Simulation summary

distorted cubic TaN(100) without adsorbates, Si atom (bonded to 4 F, and to N and Ta of the surface) of intact adsorbed SiF4, adsorption density 0.65 nm⁻² by r2SCAN+rVV10 (remark: the thin slab distorts; the surface is metastable, as it has a lower form; partly dissociated, with a bond stretched by over 18%) -> shortest bond length Si-F 1.60 Å, longest bond length Si-F 1.85 Å, bond length Si-N (to the surface) 2.20 Å, bond length Si-Ta (to the surface) 2.69 Å, height above the adsorbate-free surface's top heavy atom 1.5 Å